Simulation summary

LaYGa2 (110) surface (P4/mmm), 15.3 Å film | PBEsol | E_surf: 1.05 J/m²
ScIn2N3 (10-10) surface (P-3m1), 5.6 Å film | PBEsol | E_surf: 2.50 J/m²
Ti3W (001) surface (Cmcm), 4.4 Å film | r2SCAN+SOC | E_surf: 2.07 J/m²
PtGaGe (F-43m), (110) surface, 4.2 Å film | HSE06 (remark: doubtful: it includes the strain energy of another functional's geometry) | E_surf: 1.03 J/m²
Ca2Ag6Zn (0001) surface (P-3m1), 12.1 Å film | PET-MAD-S 1.6 (machine-learned potential) | E_surf: 0.69 J/m²
Cs2Rb2OAt2 (100) surface (I4/mmm), 8.5 Å film | PET-MAD-S 1.6 (machine-learned potential) | E_surf: 0.19 J/m²
Pt2Cu (001) surface (I4/mmm), 22.3 Å film | r2SCAN+SOC | E_surf: 2.03 J/m²
HfZrBiSb (11-20) surface (P-3m1), 8.2 Å film | PBEsol | E_surf: 1.15 J/m²
MgHf2O5 (001) surface (Cmcm), 10.4 Å film | MACE-MPA-0 (machine-learned potential) | E_surf: 1.63 J/m²
SrCo2Ga5 (Immm), (100) surface, 9.9 Å film | r2SCAN | E_surf: 1.26 J/m²
CoNi (Pnma), (100) surface, 8.5 Å film | r2SCAN+rVV10 (remark: doubtful: it includes the strain energy of another functional's geometry) | E_surf: 2.73 J/m²
Y3AuZn2 (P4/mmm), (110) surface, 10.0 Å film | r2SCAN-L (remark: doubtful: it includes the strain energy of another functional's geometry) | E_surf: 1.06 J/m²
Th2NSbO (100) surface (I-4m2), 6.0 Å film | MACE-MPA-0 (machine-learned potential) | E_surf: 1.12 J/m²
Sc2GaSn3 (I41/amd), (101) surface, 8.2 Å film | PET-MAD-S 1.6 (machine-learned potential) | E_surf: 1.05 J/m²
LaY4Al5 (101) surface (P4/mmm), 10.6 Å film | HSE06 (remark: doubtful: it includes the strain energy of another functional's geometry) | E_surf: 1.34 J/m²
K4CdBi2 (11-20) surface (R-3m), 9.1 Å film | PBEsol | E_surf: 0.25 J/m²
Cs2KIrF6 (110) surface (Fm-3m), 9.6 Å film | HSE06 | E_surf: 0.35 J/m²
Ba2EuReO6 (Fm-3m), (110) surface, 11.9 Å film | PBEsol (remark: not the ground state) | E_surf: 0.96 J/m²
Tl2TeCl2Br4 (C2/m), (110) surface, 11.9 Å film | PET-MAD-S 1.6 (machine-learned potential) | E_surf: 0.05 J/m²
La3NPBi (010) surface (P21/m), 4.3 Å film | PET-OMat-S (machine-learned potential) | E_surf: 0.63 J/m²
SrNiCuSi (R3m), (11-20) surface, 8.1 Å film | SevenNet-0 (machine-learned potential) | E_surf: 0.88 J/m²
ScAlN2 (101) surface (P4/nmm), 11.5 Å film | LDA (remark: doubtful: it includes the strain energy of another functional's geometry) | E_surf: 3.20 J/m²
NiCu3 (P-6m2), (11-20) surface, 7.5 Å film | PBEsol | E_surf: 2.15 J/m²
HfNb2VC4 (100) surface (I4/mmm), 11.1 Å film | HSE06 (remark: doubtful: it includes the strain energy of another functional's geometry) | E_surf: 1.51 J/m²
Cs2PoAt6 (111) surface (Fm-3m), 20.7 Å film | r2SCAN | E_surf: 0.07 J/m²
WPd3 (100) surface (Pmmn), 9.0 Å film | EAM (force field) | E_surf: 1.55 J/m²
Sc6N5 (C2/m), (110) surface, 13.6 Å film | HSE06 (remark: doubtful: it includes the strain energy of another functional's geometry) | E_surf: 2.22 J/m²
Hf2CrN3 (001) surface (Immm), 18.4 Å film | r2SCAN+rVV10 (remark: doubtful: it includes the strain energy of another functional's geometry) | E_surf: 3.06 J/m²
Nb4Ni (010) surface (Fmmm), 6.4 Å film | r2SCAN | E_surf: 2.30 J/m²
RhSb (Pnma), (001) surface, 15.8 Å film | r2SCAN | E_surf: 1.00 J/m²
ZrTiSi4 (Pmma), (100) surface, 3.6 Å film | PET-OMat-S (machine-learned potential) | E_surf: 1.54 J/m²
AuCuIn (100) surface (I4mm), 8.5 Å film | optB88-vdW | E_surf: 1.07 J/m²